{"formula": "P21/c-HfO2", "case": "epitaxially strained to the (111) plane of the polar phase at +3% biaxial strain, in its own lowest-energy orientation", "xc": "r2SCAN+rVV10", "effective coordination number (ECN) of Hf": 6.7, "mean Hf bond length [Å]": 2.129, "effective coordination number (ECN) of O": 3.4, "mean O bond length [Å]": 2.127}